[DFT (PBEsol)] ZrRuP (001) in #62, 10.9 Å film: work function φ = 3.5 eV
[DFT-LDA] TiCu in #129, under -1.5% of biaxial strain in the (001) plane: N(E) within ~0.4 eV of E_F = 0.573 states/eV per atom